First-principles data

Crystal	Case	Theory	Electronic energy of the septet relative to the triplet [eV]
gaseous Fe(OAc)3⁺	triplet, cation of: tris(acetato)iron	ωB97M-V//ωB97X-D3(BJ)	0.31